compound & symmetry & system & functional & substitution energy [eV] \\
\hline
stannite Cu$_2$CdSnS$_4$ & I$\bar{4}$2m & Nb$_{\mathrm{Cd}}$ center, site fraction 1/4 & r²SCAN & 0.62 \\